First-principles data

crystal; space group; method; largest static nonlinear optical coefficient d for parallel polarisations [pm/V]; powder-averaged static SHG coefficient [pm/V]
C2H4B7N7; Pm, #6; r2SCAN, static, by perturbation theory; 10.56; 7.28
CsZnVO4·H2O; P1, #1; r2SCAN, static, by perturbation theory; 5.94; 3.94
Cs2BeTiO4; F-43m, #216; r2SCAN, static, by perturbation theory; 5.52; 4.04
Cs2ZnTiO4; I-4, #82; r2SCAN, static, by perturbation theory; 6.73; 4.92
Nb3TeIBr3Cl3; P3m1, #156; r2SCAN, static, by perturbation theory; 119.26; 48.58
TaNb2TeIBr3Cl3; Cm, #8; r2SCAN, static, by perturbation theory; 240.23; 101.23
GePO3N; P1; r2SCAN, static, by perturbation theory; 5.20; 2.77
LiHgPS4; I-4, #82; r2SCAN, static, by perturbation theory; 43.09; 31.54
Be2ThB2O7; Pmn21, #31; r2SCAN, static, by perturbation theory; 2.40; 1.70
BiV3O9; C2221, #20; r2SCAN, static, by perturbation theory; 1.22; 0.89
Cs2AlTiO3N; R3, #146; r2SCAN, static, by perturbation theory; 9.40; 6.59
BONH2; P1, #1; r2SCAN, static, by perturbation theory; 2.23; 1.63